Computed values

With MACE-MPA-0 (machine-learned potential), we obtain for ZnMgSi₂O₆ [C2/c] a formation enthalpy of -2.69 eV/atom.
With HSE06@PBE, we obtain for the (001) SnGeO₄ surface [P2₁/c] (4.9 Å thin film) an E_vac − E_CBM of 6.17 eV.
With PBE, we obtain for Fe5Ni [Cmmm] a B_0 of 178 GPa.
Calculations on a two-dimensional structure of SnSb₂Te₄ [R3̄m] (2-layer slab) with LDA yield a cleavage energy E_cl of 0.32 J/m^2.